Simulation summary

Within DFT-r2SCAN, Pd at the fcc Cu Σ5 (210)[001] symmetric tilt GB (most compressed Cu substitutional site, solute coverage 1/0.86 nm⁻²) (remark: this method missed its lab check) is found to have a dopant or impurity segregation energy, bulk Cu substitutional site as zero (negative if trapped) of 0.01 eV.